| Compound | Symmetry | Theory | Formation enthalpy [eV per atom] | measured |
|---|---|---|---|---|
| CuK<sub>4</sub>P<sub>2</sub> | R-3m | r2SCAN | -0.38 | - |
| AlCo | P2<sub>1</sub>3 | PET-OMat-S (machine-learned potential) | -0.42 | AlCo (Pm-3m): formation enthalpy -26.4 kcal/mol, or -0.572 eV/atom (298 K) |
| TiLi<sub>2</sub>MgS<sub>4</sub> | I-42m | PBEsol | -1.31 | - |
| Sn<sub>2</sub>TiY<sub>3</sub>N<sub>2</sub> | P3m1 | HSE06 | -1.15 | - |